Calculated properties

Crystal	Space group	Case	Functional	Result
monoclinic Pt3NiGeSi3	Pm, No. 6	In-on-Si substitution (In_Si) (next to 2 Ge, 1 Ni and 5 Pt), 1 in 12	PET-OMAD-S (machine-learned potential)	substitution energy 0.7 eV
Sn3Ge2Si	P3m1	neutral Si vacancy, 24-atom cell, from the pure elements	PET-OMAD-S (machine-learned potential)	defect formation enthalpy ΔH_f -0.1 eV